Simulation summary

Crystal; System; Method; Remark; out-of-plane potential difference (top minus bottom, in vacuum) [mV]
a bilayer of HfSSe (Se-Hf-S from the bottom) on HfS2 midway between AbC AbC and AbC BcA stacking; sites lettered from the bottom, anions in capitals, strained to a common lattice; rev-vdW-DF2; not checked against measurements; 17.1
bilayer of GaSe-type GaInS2 (S-In-Ga-S from the bottom) on PtSe2 in AbC AbbA stacking; sites labeled bottom to top, uppercase for anions and lowercase for cations, strained to the same lattice parameter; HSE06-D3(BJ) on r²SCAN+rVV10 geometries; not checked against measurements; 518.2